DFT results

| Crystal | Symmetry | Case | Functional | Tensile surface stress τ averaged over in-plane directions [N/m] |
|---|---|---|---|---|
| Mn1 Si1 Zr1 (101) | Pnma | ZrSi-terminated, with Zr beneath | r2SCAN | 1.2 |
| Ca5Sn2As6 | Pbam | (010) surface, ending in Ca over As | r²SCAN+rVV10 | 0.5 |
| Al5 Ca1 Cu2 (100) | Immm | Al5 Ca1 Cu2-terminated, with Al5 Ca1 Cu2 beneath | r2SCAN | 1.5 |
| Sn1 Ti3 (110) | Pm-3m | terminated by half a layer of Ti, with TiSn beneath | r2SCAN | 1.1 |